ScLaS2 in R-3m | HSE06 | density of states within about 0.2 eV of the Fermi level: 0.339 states/eV per atom | mean Fermi velocity: 6.814 10⁵ m/s
PtZrGe in P63mc | HSE06 | density of states within about 0.2 eV of the Fermi level: 0.208 states/eV per atom | shear modulus (Hill average): 72.34 GPa | Young's modulus (Hill average): 188.0 GPa | elastic constant C11: 278.6 GPa | elastic constant C12: 151.7 GPa | elastic constant C13: 90.62 GPa